Formula  System  Functional  Remark  Result
pristine NiAl(110)  ordered monolayer of the thiol C11H24S (R-SH → RS* + ½ H2, R = undecyl), 4.33 × 10¹⁴ molecules/cm², 1 per cell  rev-vdW-DF2  not checked against measurements  monolayer formation energy per molecule from the uncoated substrate and the vapor (negative values favorable) -2.00 eV; grafting energy per unit area from the vapour onto the ungrafted surface (negative = favourable) -8.7 eV/nm²; work function of the bare surface 4.95 eV
clean Ta-terminated θ-TaN(0001)  ordered monolayer of the carboxylic acid C11H5F17O2 (R-COOH → RCOO* + ½ H2, R = 1H,1H,2H,2H-perfluorodecyl), 3.84 × 10¹⁴ molecules/cm², 2 per cell  BEEF-vdW on rev-vdW-DF2 geometries  not checked against measurements; the uncoated surface has a lower, rebuilt form; a carboxylate has bent over, and binds through its carbon too  monolayer formation energy per molecule from the uncoated substrate and the vapor (negative values favorable) -3.29 eV